| Formula | Space group | Case | Functional | Remark | Result |
|---|---|---|---|---|---|
| AlSiP₃ | Pnma, orthorhombic | 600 K | r²SCAN | - | phonon frequency below which 50% of the heat is carried 80 cm^-1; phonon frequency below which 90% of the heat is carried 221 cm^-1 |
| Sr₂InAlS₅ | Cmc2₁, orthorhombic | - | r²SCAN | - | static εr 14.5 |
| Sr₂CuGaO₃S | P4/nmm, tetragonal | - | r²SCAN | - | electron Fröhlich parameter αe 1.32; stabilisation energy of the electron polaron 66 meV; polaron mass for electrons 0.39 mₑ; effective longitudinal optical phonon frequency 49 meV |
| HgAs₂O₆ | P3̄1m, trigonal | - | r²SCAN | - | specific heat capacity at constant volume cV (T = 298 K) 0.355 kJ/(kg K) |
| Ba₂PbUO₆ | Fm3̄m, cubic | - | r2SCAN + SOC | The undoped crystal's own electrons and holes change the coefficient by 10 μV/K or more up to 10¹⁸ per cm³ at 900 K, and the second set's often at heavier doping and lower temperature too. Those values hang on the gap, and on giving electrons and holes the same relaxation time. r2SCAN usually makes a gap too narrow. HSE06 gives these bands a gap of 2.46 eV | carrier concentration n = p in the undoped material at 600 K 7.1e+16 per cm³; carrier concentration n = p in the undoped material at 900 K 3.4e+18 per cm³ |
| SrNi₂O₄ | P2₁/m, monoclinic | 300 K | r2SCAN+U | - | median group velocity vg of the heat carriers in the most thermally resistive direction 2.7 km s⁻¹; median relaxation time of heat-carrying phonons along the lowest-κ direction 8.9 ps |
| cesium molybdenyl iodate (CsMoO₃(IO₃)) | Pna2₁, orthorhombic | - | r²SCAN | signs depend on the cell's orientation | SHG coefficient d33 -12.7 pm/V; SHG coefficient d32 -4.32 pm/V; SHG coefficient d31 -1.48 pm/V |
| MnVSb₂O₈ | Cmmm, orthorhombic | - | r2SCAN+U | without LO-TO splitting | highest-frequency Γ mode without LO–TO splitting 751 cm^-1 |
| In2Si2O7 | Fd-3m | holes | HSE06 + SOC | - | thermopower S with 1e+18 carriers/cm³ at 600 K 828 uV/K; thermopower S with 1e+19 carriers/cm³ at 600 K 630 uV/K; thermopower S with 1e+20 carriers/cm³ at 600 K 432 uV/K; thermopower S with 1e+21 carriers/cm³ at 600 K 233 uV/K |
| SbTe | P3̄m1, trigonal | conduction-band electrons | HSE06 + SOC | - | thermopower S with 1e+18 carriers/cm³ at 300 K 79 uV/K; thermopower S with 1e+19 carriers/cm³ at 300 K 58 uV/K; thermopower S with 1e+20 carriers/cm³ at 300 K -32 uV/K; thermopower S with 1e+21 carriers/cm³ at 300 K -38 uV/K |
| Sr₃Cr₂TiO₉ | C2, monoclinic | - | r2SCAN+U and PBEsol+U | - | C44 117 GPa; C55 115 GPa; C66 122 GPa; C15 -3.2 GPa; C25 6.3 GPa; C35 2.1 GPa |
| ZnIn₂Te₂S₂ | P1, triclinic | - | r2SCAN + SOC | - | undoped thermopower at 900 K with ∇T along the direction of best electrical conduction -198 uV/K; intrinsic Seebeck coefficient along the second most conductive axis at 900 K -605 uV/K; undoped Seebeck coefficient along the third-best conducting direction at 900 K -665 uV/K |